First-principles data

According to r²SCAN-L, ScCuSi (P63/mmc) (+1.6% biaxial strain in the (0001) plane, other dimensions held) has a DOS within ~0.2 eV of EF of 0.398 states/eV per atom, a strain energy per atom of 6.750 meV atom⁻¹ and an average in-plane normal stress (+ tensile, − compressive) of 4.673 GPa.

At the GGA-PBEsol level, Hf2VAu (P4/mmm) shows a DOS within ~0.2 eV of EF of 1.089 states/eV per atom, an average electron speed at the Fermi level of 3.156 10⁵ m/s, an isotropic shear modulus μ (Hill approximation) of 37.35 GPa, a Hill-averaged Young's modulus of 103.4 GPa, an elastic constant C11 of 177.0 GPa and an elastic constant C12 of 146.2 GPa.

At the TPSS level, Ni2Ga2Al (P-3m1) shows a DOS within ~0.2 eV of EF of 0.275 states/eV per atom.

At the DFT-LDA level, Hf4RhAg (P4/mmm) shows a DOS within ~0.2 eV of EF of 0.527 states/eV per atom.

At the r²SCAN+SOC level, ordered Hf0.5Zr1.5Cu (P4mm) shows a DOS within ~0.2 eV of EF of 0.531 states/eV per atom.

According to r²SCAN+rVV10, RuRhAl2 (Fm-3m) (fixed RuNiAl2 cell) has a DOS within ~0.2 eV of EF of 0.240 states/eV per atom, an average electron speed at the Fermi level of 9.446 10⁵ m/s, a ħω_p (directional average) of 6.795 eV and a ⟨ρλ⟩ (orientational average) of 10.45 10⁻¹⁶ Ω m².

According to r²SCAN+rVV10, TaNiAl (Imma) (on the lattice of TaAgAl) has a DOS within ~0.2 eV of EF of 1.029 states/eV per atom.

At the HSE level, TiIrRhIn (I-4m2) (+1% biaxial strain parallel to (001), zero out-of-plane strain) shows a DOS within ~0.2 eV of EF of 0.233 states/eV per atom, an average electron speed at the Fermi level of 7.693 10⁵ m/s, a strain energy per atom of 4.550 meV atom⁻¹ and an average in-plane normal stress (+ tensile, − compressive) of 4.567 GPa.

According to DFT-LDA, TaAlCo4 (F-43m) has a DOS within ~0.2 eV of EF of 1.226 states/eV per atom.

According to DFT-LDA, Ba2AuCuP2 (P-6m2) has a DOS within ~0.2 eV of EF of 0.162 states/eV per atom.

According to MN15-L, IrPt2Ni (Pmmm) has a DOS within ~0.2 eV of EF of 1.547 states/eV per atom, an average electron speed at the Fermi level of 2.526 10⁵ m/s, a DOS spin polarization near EF of 5.01 % and a maximum site-projected spin moment of 0.120 Bohr magnetons.

According to MS1, AlZr3 (Pmm2) has a DOS within ~0.2 eV of EF of 0.980 states/eV per atom and an average electron speed at the Fermi level of 2.429 10⁵ m/s.

At the vdW-DF2 level, TiRuRhGe (F-43m) shows a DOS within ~0.2 eV of EF of 1.410 states/eV per atom and an average electron speed at the Fermi level of 1.538 10⁵ m/s.

At the HSE level, Ba2Zn4Bi3P (C222) (+1.5% equibiaxial strain in (001)) (remark: doubtful) shows a DOS within ~0.2 eV of EF of 0.212 states/eV per atom and a strain energy per atom of 3.576 meV atom⁻¹.

According to MS1, ordered Ba0.75Sr0.25 (Cmmm) has a DOS within ~0.2 eV of EF of 1.252 states/eV per atom.

According to DFT-LDA, MgTaCu2 (P4/mmm) has a DOS within ~0.2 eV of EF of 0.605 states/eV per atom and an average electron speed at the Fermi level of 5.646 10⁵ m/s.

At the SCAN+rVV10 level, HfTaSe2Te2 (P-3m1) shows a DOS within ~0.2 eV of EF of 0.438 states/eV per atom.

According to BLYP, Hg3BeSe2Te2 (R3m) has a DOS within ~0.2 eV of EF of 0.045 states/eV per atom.

According to GGA-PBEsol, NbNiCu (I4mm) has a DOS within ~0.2 eV of EF of 0.509 states/eV per atom and an average electron speed at the Fermi level of 2.195 10⁵ m/s.

According to AM05, CdZnPb2As4 (I-4) has a DOS within ~0.2 eV of EF of 0.078 states/eV per atom.

According to GGA-PBEsol, BaAu (P63/mmc) (fixed BaIr cell) has a DOS within ~0.2 eV of EF of 0.755 states/eV per atom, an average electron speed at the Fermi level of 4.207 10⁵ m/s, a ħω_p (directional average) of 3.994 eV, a bare in-plane plasma frequency ωp,ab of 3.360 eV, a c-axis Drude plasma frequency of 5.029 eV and a ⟨ρλ⟩ (orientational average) of 16.19 10⁻¹⁶ Ω m².

At the GGA-PBEsol level, Ag2HgSiSe3Te (Cm) (+0.75% biaxial strain in the (001) plane) shows a DOS within ~0.2 eV of EF of 0.067 states/eV per atom, a strain energy per atom of 0.374 meV atom⁻¹ and an average in-plane normal stress (+ tensile, − compressive) of 0.301 GPa.

According to r²SCAN+rVV10, NbTa3 (P4/mmm) has a DOS within ~0.2 eV of EF of 1.313 states/eV per atom and an average electron speed at the Fermi level of 5.338 10⁵ m/s.

According to GGA-PBEsol, TiW2Sn (Ama2) has a DOS within ~0.2 eV of EF of 0.435 states/eV per atom, an isotropic shear modulus μ (Hill approximation) of 99.28 GPa, a Hill-averaged Young's modulus of 257.9 GPa, a Poisson's ratio νH in the Hill approximation of 0.299, a polycrystalline longitudinal sound velocity of 5.072 km s⁻¹ and a shear sound speed (polycrystalline) of 2.717 km s⁻¹.

At the GGA-PBEsol level, Hf3B4 (Immm) shows a DOS within ~0.2 eV of EF of 0.380 states/eV per atom.

At the DFT-LDA level, Sc2Ru2Al (Immm) shows a DOS within ~0.2 eV of EF of 0.690 states/eV per atom.

According to HSE12s+SOC, BaPdZn2 (R-3m) (+3.6% biaxial strain parallel to (0001), zero out-of-plane strain) has a DOS within ~0.2 eV of EF of 0.525 states/eV per atom, an average electron speed at the Fermi level of 5.885 10⁵ m/s, a strain energy per atom of 25.50 meV atom⁻¹ and an average in-plane normal stress (+ tensile, − compressive) of 4.271 GPa.

According to GGA-PBEsol, ordered Sn0.875Ge0.125 (Cm) (at 6 GPa) has a DOS within ~0.2 eV of EF of 0.077 states/eV per atom.

At the GGA-PBEsol level, Ba2RuAlO6 (Fm-3m) (strained +4.5% in shear between [110] and [001]) (remark: not the ground state) shows a DOS within ~0.2 eV of EF of 0.252 states/eV per atom, a DOS spin polarization near EF of 41.09 %, a maximum site-projected spin moment of 1.456 Bohr magnetons, a strain energy per atom of 9.487 meV atom⁻¹ and a τ of 5.586 GPa.

At the GGA-PBEsol level, Sr2IrGe (R3m) shows a DOS within ~0.2 eV of EF of 0.883 states/eV per atom, an average electron speed at the Fermi level of 3.390 10⁵ m/s, an isotropic shear modulus μ (Hill approximation) of 10.22 GPa, a Hill-averaged Young's modulus of 27.45 GPa, an elastic constant C11 of 79.79 GPa and an elastic constant C12 of 41.24 GPa.

At the BEEF-vdW level, ZrNiZnAl (P-3m1) (fixed ZrNiAuAl cell) shows a DOS within ~0.2 eV of EF of 0.608 states/eV per atom.

According to WC, Ru3Cu2Ag (P3m1) has a DOS within ~0.2 eV of EF of 1.041 states/eV per atom, a DOS spin polarization near EF of -1.64 % and a maximum site-projected spin moment of 0.326 Bohr magnetons.